| compound | case | method | remark | closest F(ads)–Si(surf) contact [angstrom] | closest F(ads)–Rh(surf) contact [angstrom] | longest Rh-F bond length in the adsorbate [angstrom] |
|---|---|---|---|---|---|---|
| RhF6 adsorbed on Si-terminated MnP-type RhSi(011) (axes b < a < c) precovered with 7.6 CH3 per nm² | slab area 1.58 × 10⁻¹⁴ cm² per cell | rev-vdW-DF2 | the layer rearranges into a higher form than its reference, and a lower one may exist; the search may have missed a lower arrangement of the layer | 1.68 | 2.30 | 2.28 |